GGA-PBEsol predicts that CrVO4-type indium phosphate in Cmcm, no. 63 has a formation energy of -2.1 eV/atom.
r²SCAN gives Au6Sn2Bi3Sb in Amm2 a formation energy of 0.0 eV/atom.
PET-OMat-S+D3(BJ) (machine-learned potential) predicts that Mg₆SSe₅ in C2/m, no. 12 has a formation energy of -1.3 eV/atom.
AM05 gives Mo₂NiRh in Pmm2, no. 25 a formation energy of -0.1 eV/atom.